Task: estimate the r²SCAN on HSE06 geometries result for the Cu–La complex (Cuᵢ–La_Hf) in m-HfO₂ (charge -1, spin 1/2, about C1 symmetry, nucleus: O with 1 Cu at 1.94 Å, 2 Hf at 2.09 to 2.10 Å and 1 La at 2.42 Å, 1.94 Å from the atom with the most spin) (remark: this charge is never the stable one; in a test radical the isotropic part was over 25% off the all-electron value).
Answer: isotropic ¹⁷O hyperfine coupling a -33.4 MHz and axial ¹⁷O hyperfine coupling b (A∥ = a + 2b) -13.7 MHz

Task: estimate the HSE06 hybrid DFT result for Sc on Al's site in α-Al2O3 (space group R-3c) (charge -1, spin 1/2, about C1 symmetry, nucleus: O with 3 Al at 1.81 to 1.95 Å and 1 Sc at 2.19 Å, 2.19 Å from the atom with the most spin, the 2nd highest in isotropic coupling's size of 3 such).
Answer: isotropic ¹⁷O hyperfine coupling a -7.13 MHz, axial ¹⁷O hyperfine coupling b (A∥ = a + 2b) -1.69 MHz, quadrupole coupling eQVzz/h of ¹⁷O 2.93 MHz, field-gradient asymmetry η 0.73, net spin on the atom (in its Voronoi cell) 0.021 electrons and net s spin on the atom (in its PAW sphere) 0.001 electrons